DFT results

Calculations on Ba2SrMgSe4 (P2/m) with MACE-MPA-0 (machine-learned potential) yield an E_form of -1.77 eV/atom.
Calculations on ZrTa3Sn2 (Fmm2) with DFT-PBEsol yield a mean atomic volume of 19.9 Å³ per atom.
With DFT-HSE06, we obtain for AuAlSn (P4_2/mmc) (1/1 SL) a mean density of states in a window of roughly ±0.4 eV centred on EF of 0.231 states/eV per atom.
Calculations on SrMgNi2Si2 (P-3m1) with DFT-r2SCAN yield an a-axis length of 4.105 Å, a cell length c of 7.177 Å, a density ρ of 4.525 g/cm³, an avg. NN distance rNN of 2.555 Å and a mean Ni–neighbor distance (7 nearest neighbors) of 2.471 Å.
With OFR2, we obtain for NbSeS (P3m1) (2/2 SL) a mean density of states in a window of roughly ±0.4 eV centred on EF of 0.548 states/eV per atom.
With v2-sregTM, we obtain for CoCuNiSi3 (R3m) a mean density of states in a window of roughly ±0.4 eV centred on EF of 0.463 states/eV per atom.
Calculations on Hf2Zr2C (P4/mmm) (3/3 SL) with DFT-PBEsol yield a mean atomic volume of 18.8 Å³ per atom.
With SevenNet-0 (machine-learned potential), we obtain for NbNiPt (Pmmm) (1/1 SL) a bulk modulus B of 206 GPa.